- Rh9Y2Sr in R-3m, (11-26) face: r²SCAN E_vac − EF 3.88 eV
- Ag2ZnSiS4 in Pc, P on S's site: r2SCAN, against HSE06's band edges donor level below the CBM 2.57 eV, min(ET − EV, EC − ET) for the deepest defect level 1.25 eV, dopant acceptor level above the VBM 1.25 eV